First-principles data

Within SevenNet-0 (machine-learned potential), RhCoAl in Fmmm, #69 (remark: doubtful: it relaxed to a cell whose proportions differ from the given one's by over 8%) is found to have a volume per atom of 15.0 Å^3/atom.